{"formula": "As-doped ZnO (P63mc, 6.25% of Zn sites substituted, 2.6×10²¹ cm⁻³)", "case": "periodic array of neutral dopants, undoped r2SCAN lattice, site symmetry m, no SOC", "xc": "LAK on r²SCAN geometries", "remark": "not checked against measurements", "shift with doping of the lowest-lying state of the split conduction band minimum (CBM) [eV]": -2.041, "spectral weight carried by the lowest level arising from the conduction-band-edge splitting [%]": 7, "shift of the second-lowest split CBM level upon doping [eV]": 0.475, "unfolding weight of the second CBM sublevel in order of increasing energy [%]": 77}
{"formula": "gas-phase formation of SiH2BrN(CH3)2 and BHBr2 from SiH3N(CH3)2 and BBr3 via ligand exchange", "xc": "r²SCAN-D4//ωB97X-D3(BJ)", "remark": "not checked against measurements", "enthalpy of activation at 298 K (singlet pathway, from separated reactants) [kJ/mol]": 20.6}
{"formula": "AlN", "case": "N–N complex (N(i)–N(i)), charge -1, C1 symmetry, local vibrational mode: the 3rd highest of 3 found about its light atoms", "xc": "r²SCAN", "remark": "the defect has a further local mode, which wasn't calculated", "harmonic wavenumber shift Δν for double ¹⁵N-for-¹⁴N substitution of the defect's two nitrogen atoms [cm⁻¹]": -12.5}
{"formula": "a single Hf adatom at a close-packed step of Ta(110)", "xc": "RPBE", "remark": "the same calculation in r2SCAN+rVV10 missed its lab check on metal adatoms", "step-foot adsorption energy, E_ads = E(slab+atom) − E(slab) − E(atom) [eV]": -6.194}